With DFT (r2SCAN), we obtain for Na6OTe2 (Fm-3m) an electronic permittivity by r2SCAN of 4.77. With DFT (r2SCAN), we obtain for bismuth orthovanadate (BiVO4) (Pbcn, no. 60) an electronic permittivity by r2SCAN of 5.64. With DFT (r2SCAN), we obtain for CuIn5S8 thiospinel an electronic permittivity by r2SCAN of 7.43. Calculations on cubic strontium stannate with DFT (r2SCAN) yield an electronic permittivity by r2SCAN of 3.87. Calculations on AlNOZn (P3m1, no. 156) with DFT (r2SCAN) yield an electronic permittivity by r2SCAN of 4.10. With DFT (r2SCAN), we obtain for Sn3WO6 (P1) an electronic permittivity by r2SCAN of 7.13. Calculations on Mg2Cd2TeSe3 (C2) with DFT (r2SCAN) yield an electronic permittivity by r2SCAN of 5.40. With DFT (r2SCAN), we obtain for Ba2H10Mg3 (C2/m, no. 12) an electronic permittivity by r2SCAN of 4.08. With DFT (r2SCAN), we obtain for BaSn3O4 (P-62c) an electronic permittivity by r2SCAN of 5.50. Calculations on O4SnTi (Cmmm, no. 65) with DFT (r2SCAN) yield an electronic permittivity by r2SCAN of 5.22. Calculations on INZn2 (Pnma, no. 62) with DFT (r2SCAN) yield an electronic permittivity by r2SCAN of 5.97. With DFT (r2SCAN), we obtain for CaO7Ti2Zr (P-1, no. 2) an electronic permittivity by r2SCAN of 5.20. Calculations on NaCl-type barium polonide with DFT (r2SCAN) yield an electronic permittivity by r2SCAN of 6.02. Calculations on Hg4MgTe5 (I-4, no. 82) with DFT (r2SCAN) yield an electronic permittivity by r2SCAN of 11.58. With DFT (r2SCAN), we obtain for Ge2KN3 (Cmc2_1, no. 36) an electronic permittivity by r2SCAN of 4.88. With DFT (r2SCAN), we obtain for rubidium perrhenate (RbReO4) (I4_1/a, no. 88) an electronic permittivity by r2SCAN of 2.65.